Calculated properties

Si DB (N_3 back-bonds) with added F, Si₃N₄ on polar GaN, near-interface, interface 2, GaN (000-1) (N face)/amorphous Si₃N₄, d = 1.0 Å into the Si₃N₄ by DFT (r2SCAN) (remark: one site in one model; the site was built around H, so may be tight; a lower structure may be missing; not checked against measurements) -> binding energy of F referenced to interstitial F (4.7 Å into the amorphous Si₃N₄), Fermi energy at mid-gap of GaN, positive = bound 2.41 eV, fluorine binding energy relative to the interstitial 4.7 Å inside amorphous Si₃N₄, with the Fermi level at the GaN conduction band minimum (positive if bound) 2.41 eV